{"compound": "ordered In0.5Ga0.5S", "system": "two-dimensional (2D) nanosheet, under an in-plane biaxial strain of +0.5%", "method": "optB86b-vdW", "electron effective mass [m_e]": 0.22}